First-principles data

diamond cubic Si [Fd-3m], C on Si's site next to Pt on Si's site, charge -1, Cs but nearly C3v symmetry, local vibrational mode: the 2nd highest of 2 by DFT-r2SCAN => mode frequency (harmonic) 666 cm-1, harmonic frequency calculated in the 64-atom host supercell with one k-point 669 cm-1, harmonic LVM frequency (defect carbon as ¹³C instead of ¹²C) 645 cm-1
hydroxylated (101) face of α-cristobalite SiO2 with 4.9 OH nm⁻² present as single silanols, band of the Si-O stretch of O bonded to Hf and Si (mixed with the Hf-O stretch of O bonded to Hf and Si; one mode per cell) at the reacting site before the step O-HfCl3* + NH3 → O-HfCl2(NH2)* + HCl (earlier: HfCl4 binds at O-H and loses Cl as HCl), cell covering 1.6 square nanometres by r2SCAN+rVV10 (remark: such values missed their lab check in r2SCAN+rVV10) => harmonic normal-mode frequency 1029 cm-1, harmonic band position after H → D exchange 1031 cm-1